Simulation summary

## La2RuRh4B4 (Fmmm)
DFT-r2SCAN results
Rh–B nearest-neighbor distance: 2.14 angstrom
Ru–B nearest-neighbor distance: 2.18 angstrom
La–B nearest-neighbor distance: 3.05 angstrom

## monoclinic NpNa4O4 (C2/m)
DFT-r2SCAN results
Np–O nearest-neighbor distance: 2.19 angstrom
Na–O nearest-neighbor distance: 2.30 angstrom

## trigonal ReLiKF6 (P-31c)
DFT-r2SCAN results
Re–F nearest-neighbor distance: 1.96 angstrom
Li–F nearest-neighbor distance: 2.04 angstrom
K–F nearest-neighbor distance: 2.64 angstrom

## cubic ordered In2.5Ga0.5Cl4 (F-43m)
r2SCAN+rVV10 results
Ga–Cl nearest-neighbor distance: 2.18 angstrom
In–Cl nearest-neighbor distance: 2.92 angstrom

## monoclinic La6Sb2As3Te (C2/m)
r2SCAN+rVV10 results
La–As nearest-neighbor distance: 3.07 angstrom
La–Sb nearest-neighbor distance: 3.22 angstrom
La–Te nearest-neighbor distance: 3.27 angstrom

## monoclinic ordered CdI0.5Cl1.5 (C2/m)
r2SCAN+rVV10 results
Cd–Cl nearest-neighbor distance: 2.59 angstrom
Cd–I nearest-neighbor distance: 2.89 angstrom

## monoclinic SnAlY2 (P21/m)
DFT-r2SCAN results
Al–Sn nearest-neighbor distance: 2.77 angstrom
Y–Al nearest-neighbor distance: 3.11 angstrom

## tetragonal Mg2Sc (I41/amd)
DFT-r2SCAN results
Sc–Mg nearest-neighbor distance: 3.17 angstrom
shortest Mg–Mg distance: 3.18 angstrom

## tetragonal SnSc2LiO (P4/mmm)
DFT-r2SCAN results
Li–O nearest-neighbor distance: 2.11 angstrom
Sc–O nearest-neighbor distance: 2.19 angstrom
Sc–Sn nearest-neighbor distance: 3.04 angstrom

## tetragonal InZnMg2 (P4/mmm)
DFT-r2SCAN results
Mg–In nearest-neighbor distance: 3.04 angstrom
Mg–Zn nearest-neighbor distance: 3.04 angstrom

## orthorhombic Fe2BaSe3 (Pmc21)
r2SCAN+rVV10 results
Fe–Se nearest-neighbor distance: 2.39 angstrom
Ba–Se nearest-neighbor distance: 3.32 angstrom

## L12 Pt3Mn
DFT-r2SCAN results
Mn–Pt nearest-neighbor distance: 2.76 angstrom

## tetragonal AlAg4Mg5 (P4/mmm)
DFT-r2SCAN results
Mg–Ag nearest-neighbor distance: 2.83 angstrom
Mg–Al nearest-neighbor distance: 2.93 angstrom

## orthorhombic PtSr3Sb2 (Pnma)
r2SCAN+rVV10 results
Pt–Sb nearest-neighbor distance: 2.79 angstrom
Sr–Pt nearest-neighbor distance: 3.14 angstrom

## monoclinic InIr2Si (P2/m)
DFT-r2SCAN results
Ir–Si nearest-neighbor distance: 2.46 angstrom
Ir–In nearest-neighbor distance: 2.79 angstrom

## SrHf2S4 (Cmcm)
DFT-r2SCAN results
Hf–S nearest-neighbor distance: 2.52 angstrom
Sr–S nearest-neighbor distance: 2.93 angstrom